Calculated properties

Formula & Method & Length of lattice vector a [Å] & experiment \\
\hline
Cu3Au-type Pt$_3$Mg & r2SCAN meta-GGA & 3.929 & a = 3.906 Å (Cu3Au type) \\